First-principles data

Compound & Symmetry & System & Functional & Conduction-band effective mass [m_0] \\
\hline
Cs$_{2}$Cd$_{2}$Br$_{5}$Cl & I4/mmm & - & DFT-PBEsol & 0.16 \\
HgZn4STe4 & Imm2 & - & DFT (LDA) & 0.06 \\
Ge$_{3}$S$_{2}$I$_{2}$ & C2/m & isolated sheet, layer count 2 & DFT (LDA) & 0.14 \\
GaAl$_{3}$BAs$_{5}$ & Imm2 & - & DFT-r2SCAN & 0.21 \\
IrBr$_{3}$ (iridium(III) bromide) & C2/m & - & rev-vdW-DF2 & 0.95 \\
Sn3PbO8 & Pm & - & DFT-PBEsol & 0.14 \\
Ga6PSb4As & C2 & - & DFT-r2SCAN & 0.04 \\
Cu$_{3}$VSSe$_{3}$ & R3m & - & DFT-HSE06 & 1.80 \\